Simulation summary

[r2SCAN] Zr2CrAg2S6 [P2/c]: states at the Fermi level per eV per atom of its element (Ag 4d) = 0.037, states at the Fermi level per eV per atom of its element (Cr 3d) = 0.73, states at the Fermi level per eV per atom of its element (Zr 4d) = 1.05, states at the Fermi level per eV per atom of its element (S 3p) = 0.11
[r2SCAN] Sn2Al3PtSc3 [P-62m]: states at the Fermi level per eV per atom of its element (Sc 3d) = 0.91, states at the Fermi level per eV per atom of its element (Pt 5d) = 0.34, states at the Fermi level per eV per atom of its element (Al 3p) = 0.27, states at the Fermi level per eV per atom of its element (Sn 5s) = 0.024, states at the Fermi level per eV per atom of its element (Sn 5p) = 0.16